compound	symmetry	theory	birefringence	n
Li2O6TeTi	Pnn2	HSE06, of the electrons alone, at long wavelengths	0.170	1.971